First-principles data

Within r²SCAN, AlGaZn3 [P63mc] is found to have a N(EF) of 0.29 per eV per atom.

Within r²SCAN, LiPuS4U2 [P2/m] is found to have a N(EF) of 0.40 per eV per atom.

Within r²SCAN, PtSi2Sr2 [C2/m] is found to have a N(EF) of 0.48 per eV per atom.

Within r²SCAN, Pd15Sn4Y [P4/mmm] is found to have a N(EF) of 0.13 per eV per atom.